When atomic H on mixed-terminated (Al/Co) CoAl(110) precovered with 7.7 CH3 species per nm² (0.91 nm² surface supercell) is calculated with rev-vdW-DF2, the minimum adsorbate–surface H–Co distance is 1.67 Å and the minimum adsorbate–surface H–Al distance is 1.86 Å.